First-principles data

Formula, Theory, Minimum adsorbate–surface C–Ru distance [Å], Minimum adsorbate–surface O–Ru distance [Å], max. C-C bond length (adsorbate) [Å], C–O bond distance in the adsorbate [Å]
cyclo-C(CHC)CH(O)CHCCHCH adsorption structure on Ru(10-11), rev-vdW-DF2, 2.05, 1.97, 1.54, 1.42